When Sr2Zn2In2GaPb3 (space group C2) is calculated with r2SCAN meta-GGA, the lowest ω_opt(Γ) (< 0 if imaginary) is 25.30 cm^-1.
We ran DFT-LDA on HfTiMoCo (space group P4mm) and found that its density of states N(E) averaged over approximately E_F ± 0.2 eV is 0.963 states/eV per atom, its mean Fermi speed is 2.856 10⁵ m/s and its maximum local spin moment is 0.000 μB.